Calculated properties

formula  space group  system  theory  remark  result
SnCrGaO$_{6}$  P4$_{2}$nm  (110) surface plane, top layer O, then 2 O  DFT-r2SCAN  -  scalar surface stress ½ Tr f (positive if tensile) 1.5 N/m
Sb2O3  Pccn  Al on Sb's site  DFT-HSE06  further charges may be stable  trap level E$_{t}$ − E$_{v}$ (0/2-) 2.76 eV; trap depth E$_{c}$ − E$_{t}$ (0/2-) 0.43 eV